First-principles data

Calculations on In5N2P3 in Imm2 with HSE yield a theoretical band gap of 0.00 eV. With revPBE0, we obtain for AgHg2GaTe4 in I-42m a theoretical band gap of 1.18 eV.